We ran DFT-r2SCAN on W7Mo24Fe (space group Fm-3m) and found that its magnetic moment per atom is 0.1 Bohr magnetons per atom.
We ran r²SCAN+rVV10 on La7Ru3 (space group Pnma) and found that its B0 is 42 GPa.
We ran DFT-r2SCAN on the (112) surface plane of Zn2SiSe4 (space group I-4) and found that its specific surface energy is 0.5 J/m^2.
We ran DFT-r2SCAN on the (110) surface plane of C15 Rh2Ho and found that its specific surface energy is 2.0 J/m^2.